DFT results

W (space group Im-3m), free-standing 1.01 nm diameter [100] nanowire, 16 atoms per repeat, 300 K, current along the wire
functional: RPBE on rescaled r2SCAN geometries
remark: not checked against measurements
ballistic conductance at -0.2 eV relative to the Fermi level: 11.0 G₀
ballistic conductance at -0.1 eV relative to the Fermi level: 15.1 G₀
ballistic conductance at +0.1 eV relative to the Fermi level: 14.6 G₀
ballistic conductance at +0.2 eV relative to the Fermi level: 16.7 G₀

a free-standing (011) film of 8 cation layers cut from monoclinic (P21/c) ZrO2, with 1 × (O replaced by 2 F) on each face per 38 Å² cell
functional: r2SCAN+rVV10
remark: not checked against measurements
cation interlayer distance d_1,2, counted from the surface and averaged over the two sides of the slab: 1.438 Å
cation interlayer distance d_2,3, counted from the surface and averaged over the two sides of the slab: 2.205 Å
cation interlayer distance d_3,4, counted from the surface and averaged over the two sides of the slab: 1.535 Å
cation interlayer distance d_4,5, counted from the surface and averaged over the two sides of the slab: 2.163 Å

second transition state in the aqueous oxidation of the Si-Si bond of SiH(OH)2-SiH3 (a cluster model of silicon) by H2O2, 3 further explicit waters, etchant at 1 mol/L, multistep oxidation; at this point: Si-O forms, Si-Si breaks, O-O breaks and 2 H transfers
functional: B3LYP-D4/C-PCM
Si-Si bond distance (bond to the leaving group): 2.438 Å
imag. freq. (abs. value): 462 1/cm

non-crystalline Si₂N₂O, reaction Si-N + NH3 → Si-NH2 + H-N of one molecule with one Si-N bond, lowest value found among bonds of this type
functional: PBE0-D3(BJ) on r2SCAN+rVV10 geometries
remark: barely checked against measurements; a learned potential made the glass; probably about 0.2 eV too low, to judge by coupled cluster on molecules
ΔE‡ (relative to the separated gas molecule and glass): -0.07 eV

bulk AlF₃ crystal (space group R-3c), etch reaction AlF3(s) + 2 Hacac(g) → AlF(acac)2(g) + 2 HF(g)
functional: ωB97M-V//r2SCAN+rVV10
remark: only r2SCAN+rVV10 has a lab check's verdict
energy of the overall reaction per atom removed: 2.07 eV

F-terminated Ge dangling bond (Ge2O≡Ge-F) near the HfO₂/Ge(001) interface, 0.3 Å from the bottom HfO₂/Ge(001) interface (interface 2), on the Ge side
functional: r²SCAN
remark: one site in one model; the site was built around H, so may be tight; a lower structure may be missing; not checked against measurements
binding energy (positive = bound) relative to interstitial F located 7.1 Å into the Ge, with the Fermi level at the Ge valence band maximum: 1.63 eV
binding energy E_b vs. F_i located 7.1 Å into the Ge (E_F at mid-gap of Ge, positive = bound): 1.37 eV
binding energy E_b vs. F_i located 7.1 Å into the Ge (E_F at the Ge CBM, positive = bound): 1.11 eV

Mg-doped wurtzite ZnO with Mg on 66.7% of cation sites, (0001) thin film under 0% biaxial strain, one quasirandom Mg₃₂Zn₁₆O₄₈ supercell
functional: HSE06 on r2SCAN+rVV10 geometries
remark: this method missed its lab check
calculated energy gap (counting any defect levels): 4.13 eV

clean (100) surface of TiN, surface Ti atom (bonded to 5 N, and to F of the adsorbate; 0.1 Å below the adsorbate-free surface's top heavy atom; one of 4 alike) beside intact adsorbed SiF4, coverage = 0.86/nm2
functional: RPBE ΔSCF on r2SCAN+rVV10 geometries
remark: its lab check passed, but had no case like this; its calibration, in a metal, may not carry over
titanium 2p3/2 electron binding energy below the Fermi level after calibration against a single experimental peak: 454.81 eV

a-SiO₂ with 4.1 surface OH sites per nm², band of the rock of CH3 bonded to Si (mixed with the antisymmetric Si-C stretch of CH3 bonded to Si; the 2nd highest in wavenumber of 3 such; 2 modes per cell) at the reacting site after the step O-H* + SiMe3Cl → O-SiMe3* + HCl, 1.5 nm² supercell
functional: PBEsol
remark: such values missed their lab check in r2SCAN+rVV10; one small patch, and a learned potential made the glass; the product may have lower forms
harmonic vibrational frequency (intensity-weighted average): 734 1/cm

antiparallel bilayer of H-WTe2 on H-MoTe2 in AbA AcA stacking, stacking notation starts at the bottom, capitals mark anions, common in-plane lattice imposed on the layers
functional: rev-vdW-DF2
remark: not checked against measurements
electrostatic potential jump from the vacuum below to the vacuum above: 21.1 mV

gaseous HfCl4(C2H4)⁻, doublet, anion of: tetrachloro(ethylene)hafnium
functional: ωB97X-D3(BJ)
Hirshfeld charge on Hf: 0.49 e
minimum Hirshfeld charge on a single Cl atom: -0.32 e
most positive Hirshfeld charge on a single Cl atom: -0.31 e
net Hirshfeld charge on the ethylene ligand: -0.23 e
Hirshfeld N_α − N_β for the Hf atom: 0.29
lowest Hirshfeld spin population on a single Cl atom: 0.01

5-layer stack of BN in Ab Bc Ca Bc Cb stacking, stacking listed bottom to top, anions in uppercase
functional: optB86b-vdW
remark: not checked against measurements
VBM relative to the vacuum level above: -5.866 eV
E_C − E_vac,top: -1.730 eV